Simulation summary

| compound | symmetry | system | functional | result |
|---|---|---|---|---|
| monoclinic NbAs2 | #12 | strained +1.5% in shear between [010] and [100] | CHGNet 0.3.0 (machine-learned potential) | E_strain 0.263 meV/atom; shear stress component 0.301 GPa |
| Sn5Ge3Si4 | P3m1 | -4.5% uniaxial strain along [1-100] | GFN1-xTB (tight binding) | E_strain 9.407 meV/atom; axial stress under uniaxial loading (tensile positive) -2.360 GPa |
| rutile SnO2 | #136 | under biaxial strain of +1.5% in the (001) plane | PBE | E_strain 4.187 meV/atom; mean in-plane stress σ_∥ (positive = tensile) 3.671 GPa |
| SnSi3Ge4 | Amm2 | +1.2% shear strain between [100] and [001] | LDA | E_strain 0.543 meV/atom; shear stress component 0.639 GPa |
| Sb2Se2Te | R-3m | -1% uniaxial strain along [1-100] | PBE+D3(BJ) | E_strain 0.529 meV/atom; axial stress under uniaxial loading (tensile positive) -0.594 GPa |
| orthorhombic MoWO6 | #38 | under uniaxial strain of +3% in the [010] direction | PET-OMat-S (machine-learned potential) | E_strain 5.553 meV/atom; axial stress under uniaxial loading (tensile positive) 3.968 GPa |
| anatase TiO2 | - | under uniaxial strain of -2.25% in the [001] direction | PBE | E_strain 2.141 meV/atom; axial stress under uniaxial loading (tensile positive) -2.472 GPa |
| trigonal B3NP2 | #156 | under uniaxial strain of -0.75% in the [11-20] direction | PET-OMAD-S (machine-learned potential) | E_strain 0.558 meV/atom; axial stress under uniaxial loading (tensile positive) -2.369 GPa |
| HfNBr | - | 2D form, ε_biax = +2% in plane | PET-OMat-S+D3(BJ) (machine-learned potential) | E_strain 10.76 meV/atom; mean in-plane 2D stress (positive = tensile) 3.440 N/m |
| orthorhombic PtHfSi2 | #31 | under biaxial strain of -2.4% in the (001) plane | PET-OMAD-S (machine-learned potential) | E_strain 15.40 meV/atom; mean in-plane stress σ_∥ (positive = tensile) -6.866 GPa |
| cubic Ni3Mn | #221 | (110) biaxial strain, ε_∥ = +1.6%, ε_⊥ = 0 | MACE-MPA-0 (machine-learned potential) | E_strain 8.043 meV/atom; mean in-plane stress σ_∥ (positive = tensile) 6.726 GPa |
| MoWTaS6 | - | 2D form, ε_biax = +1.2% in plane | PET-OMAD-S (machine-learned potential) | E_strain 4.076 meV/atom; mean in-plane 2D stress (positive = tensile) 1.818 N/m |